Computed values

formula, system, theory, remark, mean nearest-neighbor distance of C [Å], shortest nearest-neighbor distance of C [Å], longest nearest-neighbor distance of C [Å], displacement of C from the lattice site [Å], magnetic moment per dopant [μB], mean nearest-neighbor distance of the replaced atom in the undoped host [Å]
AlN (P63mc) with C on 1.39% of the Al sites (6.7×10²⁰ cm⁻³), "periodic array of neutral dopants, at the undoped r2SCAN lattice, site symmetry m", DFT-r2SCAN, "not checked against measurements; another form is close in energy, and other methods may prefer it", 1.799, 1.489, 2.707, 0.60, 1, 1.891